Computed values

DFT (r2SCAN) run on amorphous phase of In-Ga-Zn-O with 1:1:4 cation stoichiometry, Zn atom (bonded to 4 O; to 5 O without the defect; 2.45 Å from the defect) at an O vacancy with one H 4.2 Å away (charge -1; as H on metal; the missing O was bonded to 1 In and 3 Zn; the metals nearest to the vacant site are Ga at 1.5 Å, In at 1.8 Å, Zn at 2.5 Å, Zn at 2.6 Å and Zn at 3.3 Å) (remark: such values missed their lab check; a learned potential made the glass; metals trap two of the electrons, and in HSE06 such forms are almost never as stable as charge +1) finished: ⁶⁷Zn NMR quadrupolar coupling parameter C_Q = 29.1 MHz, EFG asymmetry parameter η = 0.07
DFT-PBEsol run on hexagonal La₂O₃, interstitial bromine (Brᵢ) diffusion, path: the lowest for long-range travel within one plane, charge -1 (remark: not checked against measurements) finished: lowest principal value of the elastic dipole difference, saddle point minus orientation-averaged ground state (positive = expansive) = -9.2 eV, middle eigenvalue of ΔP = P_saddle − ⟨P_ground state⟩, with ⟨ ⟩ the average over orientations (positive for lattice expansion) = -0.5 eV, maximum eigenvalue of the elastic dipole difference P_saddle − ⟨Pgs⟩, with ⟨ ⟩ the average over orientations (positive = expansive) = 11.1 eV
RPBE run on hexagonal Al₅W (#182), nitrogen–vacancy complex (Nᵢ–v_Al), vacancy on the 2b Al site, in a hole beside the vacant site (remark: not checked against measurements; probably only metastable against splitting into two defects) finished: formation energy relative to the most stable N site in the extreme Al-rich limit, where a native defect has zero formation energy = 1.98 eV, formation energy relative to the most stable N site in the extreme W-rich limit, where a native defect has zero formation energy = 1.50 eV, formation energy relative to the most stable N site, at the midpoint of the chemical potential range = 1.74 eV
r2SCAN on HSE06 geometries run on HfZrO4 (Pc), N on O's site next to N on O's site, polar orthorhombic phase, Hf and Zr in alternate (001) planes, charge +3, spin 1/2, on the O site with 2 Hf and 1 Zr at a mean 2.11 Å and the O site with 2 Hf and 2 Zr at a mean 2.19 Å, about C1 symmetry, nucleus: N with 1 N at 1.17 Å, 1 Hf at 2.21 Å and 1 Zr at 2.26 Å, part of the defect, 1.17 Å from the atom with the most spin (remark: in a test radical the isotropic part was over 25% off the all-electron value) finished: isotropic part of the nitrogen-14 hyperfine tensor = 5.75 MHz, ¹⁴N dipolar HFCC A_dip (A∥ = A_iso + 2A_dip) = 18.3 MHz
rev-vdW-DF2 run on TiCpCl3 adsorbed on Al-terminated Al3Ti(110) precovered with 17.9 Ti per nm², periodic surface cell of 1.4 square nanometres (remark: the surface itself rearranges; the program warned about an electronic state; the layer rearranges into a lower form than its reference; an adsorbed state may be short-lived; it may split as it lands) finished: Δφ on adsorption = -0.07 eV, highest harmonic wavenumber of the adsorbate = 3151 1/cm
RPBE//rev-vdW-DF2 run on surface reaction H₂(ads) + F(ads) → HF(ads) + H(ads) on Ru(0001) bearing 11.8 preadsorbed F per nm², periodic surface cell of 1.02 square nanometres (remark: it binds differently on the clean surface) finished: difference in gas-referenced transition-state energy between the covered and clean surfaces (covered − clean) = 1.96 eV
rev-vdW-DF2 run on CHOH* on PhEt-covered Mo(321) (1.2 PhEt nm⁻²), 1.67 nm² cell, PhEt: ethylbenzene finished: net charge of the adsorbed species by Bader analysis = -0.71 e, Δφ on adsorption = 0.06 eV, highest harmonic wavenumber of the adsorbate = 3217 1/cm
DFT-PBEsol run on amorphous InGaZnO₄ slab bearing 6.9 OH per square nanometer of surface, band of the Ga-O stretch of OH bonded to Ga (the higher in wavenumber of 2 such; one mode per cell) at the reacting site before the step O-H* + O-AlMe2* → (O)2AlMe* + CH4 (earlier: AlMe3 monomer binds at O-H and loses Me as CH4), slab model with a cell area of 1.2 nm² (remark: not checked against measurements; one small patch, and a learned potential made the glass) finished: infrared band strength per cell for out-of-plane polarisation = 5.2 km/mol
PBEsol on HSE06 geometries run on Si(001)-supported HfO₂/SiO₂ containing La dopants, O vacancy with added H (charge +1; at the SiO2/HfO2 interface nearest the channel's upper face; nearest its centre are H at 0.0 Å, Si at 1.5 Å and O at 2.5 Å) in a stack (remark: atoms' shifts narrowly missed their lab check; one small model of the interface; includes a wider rearrangement of the stack; atoms move off their sites) finished: Si 2p ΔBE due to the defect (initial state, single atom, r = 1.5 Å from the defect centre) = -0.04 eV, defect-induced chemical shift of the oxygen 1s binding energy (initial state, one atom, lower-valued of 2 environments at 2.5 Å from the defect centre) = 0.48 eV, initial-state O 1s core-level shift (CLS) in binding energy due to the defect for a single atom at 2.5 Å from its centre (higher in value of 2 inequivalent sites there) = 0.84 eV, O 1s ΔBE due to the defect (initial state, single atom, r = 2.6 Å from the defect centre) = 0.86 eV, O 1s ΔBE due to the defect (initial state, single atom, r = 2.8 Å from the defect centre) = 0.50 eV, O 1s ΔBE due to the defect (initial state, single atom, r = 3.0 Å from the defect centre) = 0.28 eV
HISS run on wurtzite ZnO (#186), silver–vacancy complex (Ag_Zn–v_Zn), net magnetization 1 μB (q = 0), 0 μB (q = -1) (remark: a lower electronic state was found; such values missed their lab check) finished: vertical emission energy for recombination of a conduction band electron with the defect in charge state 0 = 1.13 eV, vertical photoionisation energy for electron release from charge state -1 = 3.15 eV, vertical PL energy, valence band hole captured by the defect at q = -1 = 0.31 eV, E_abs for hole photoemission to the valence band from q = 0 (vertical) = 2.33 eV
r2SCAN with HSE06 band edges run on MgZn7Se8 (F-43m), interstitial Al, an ordered alloy, in the growth that favours it most, with chemical potentials relative to the elements of -0.07 eV for Al (remark: a lower state may be missing; not checked against measurements) finished: defect formation energy at the valence band maximum (q = +2) = -0.27 eV
HSE06 at r2SCAN's lattice run on 4H-SiC (#186), phosphorus–scandium complex (P_C–Sc_Si), 4H host, defect with charge 0 and trigonal C3v symmetry finished: average distance between the defect P atom and 3 neighboring Si atoms = 2.140 Å